DFT results

high tridymite (SiO2), +1.6% [0001] uniaxial strain, lateral dimensions fixed by PET-OMAD-S (machine-learned potential) => lowest optical phonon at the zone centre (negative if imaginary) -58.13 cm⁻¹
Na3Y3Se5S (space group Cm), at 1 GPa by DFT (PBEsol) => lowest optical phonon at the zone centre (negative if imaginary) 80.80 cm⁻¹, mean electronic relative permittivity 6.168, long-wavelength refractive index (mean over directions) 2.484
MgCd2SeTe2 (space group P3m1), uniaxial [1-100] strain of -1.6% by DFT (PBEsol) => lowest optical phonon at the zone centre (negative if imaginary) 26.12 cm⁻¹
Hf2TiVO8 (space group P2) by MACE-MPA-0 (machine-learned potential) => lowest optical phonon at the zone centre (negative if imaginary) -105.2 cm⁻¹
ordered In0.5Al0.5P0.5As0.5 (space group R3m) by PET-MAD-S 1.6+D3(BJ) (machine-learned potential) => lowest optical phonon at the zone centre (negative if imaginary) 71.50 cm⁻¹
Cr2MoO9 (space group Cmmm) by CHGNet 0.3.0 (machine-learned potential) => lowest optical phonon at the zone centre (negative if imaginary) -337.3 cm⁻¹
Zr2GeSiS2 (space group P-4m2), -0.8% biaxial strain in the (001) plane by PET-OMat-S (machine-learned potential) => lowest optical phonon at the zone centre (negative if imaginary) 131.3 cm⁻¹
wurtzite AlP (space group P63mc) by BLYP => lowest optical phonon at the zone centre (negative if imaginary) 113.5 cm⁻¹